When a full inhibitor layer of iodoethane (bound by EtI + H* → C2H5* + HI) on a-Si3N4 with an areal density of 4.3 per nm² for NH2 and 4.3 per nm² for NH (surface cell area 1.16 nm², 5.2 molecules nm⁻²) is calculated with r2SCAN+rVV10 (remark: one patch of a glass that a learned potential made; the full layer is unfavourable at 200 °C and 100 Pa; the slab has a lower form; this layer may not form), the mean length of the C-N bonds to the surface is 1.46 Å, the mean Bader charge of a molecule's largest adsorbed fragment is 0.38 e and the change in the cell's dipole moment from the uninhibited surface (positive if its positive end points outward) is -0.06 e Å.